First-principles data

* homogeneous gas reaction WF<sub>6</sub> + GeH<sub>2</sub> → W(GeH<sub>2</sub>F)F<sub>5</sub> (bond insertion): ωB97X-D3(BJ) (ωB97X-V for some structures) molar entropy of the transition structure for elementary step 2 of 2 on the singlet PES relative to the separated reactants (298 K, 1 bar) -144.5 J/(mol K), zero-point vibrational energy (ZPVE) of the transition state relative to the separated reactants for singlet step 2 of 2 13.0 kJ mol⁻¹